DFT results

Task: estimate the rev-vdW-DF2 result for a substitutional bismuth impurity at the tantalum site in N1 Ta1 V1 (space group P3m1) (site fraction 1/9).
Answer: density of states N(E) averaged over approximately E_F ± 0.4 eV 0.638 states/eV per atom

Q: What does DFT (r2SCAN) give for a Ca3 N2(11-20) slab (space group P-3m1) (5.8 Å thick layer)?
A: The valence band maximum below the vacuum level is 3.0 eV.

Q: What does DFT (r2SCAN) give for a neutral Pd-on-Al antisite in LaPd2Al3 (space group P6/mmm) (36-atom cell)?
A: The density of states N(E) averaged over approximately E_F ± 0.4 eV is 0.488 states/eV per atom.

Task: estimate the DFT-PBEsol result for an Ag1 Ir3 Sc4(11-20) slab (space group R-3m) (11.4 Å thick layer).
Answer: specific surface energy 1.6 J/m^2

Task: estimate the DFT (LDA) result for Ca1 Cu3 O12 Si4 (space group Im-3).
Answer: net magnetization 0.1 μB per atom

Q: What does SevenNet-0 (machine-learned potential) give for melilite-type Sr2ZnGe2OS6?
A: The formation energy is -1.3 eV per atom.

Q: What does DFT-PBEsol give for a Se4 V5(101) slab (space group I4/m) (6.2 Å thick layer)?
A: The electron work function is 3.9 eV.

Q: What does DFT-PBEsol give for a Ge1 Ti2(101) slab (space group I4/mcm) (15.6 Å thick layer)?
A: The specific surface energy is 2.1 J/m^2.